DFT results

Ba2Te3O10 (C2/m) was studied in r²SCAN, where its barium 5p occupation number per atom equals 5.9, its occupied Ba 5p band center relative to the valence band maximum equals -11.71 eV, its tellurium 5s occupation number per atom equals 1.0, its occupied Te 5s band center relative to the valence band maximum equals -10.21 eV, its tellurium 5p occupation number per atom equals 1.4 and its occupied Te 5p band center relative to the valence band maximum equals -6.45 eV.